Simulation summary

At the LDA on r²SCAN+rVV10 geometries level, a free-standing (101) film of 8 cation layers cut from polar orthorhombic (Pca21) HfO2 (polar axis c, with 3 H2O taken up on each face and 1 × (H⁺ taken off on the positive face and H⁺ added on the negative face) per 36 Å² cell) (remark: not checked against measurements; the bare film is only metastable) shows an energy change from the bare film (per cell, taking up H2O, negative if favorable) of -12.025 eV.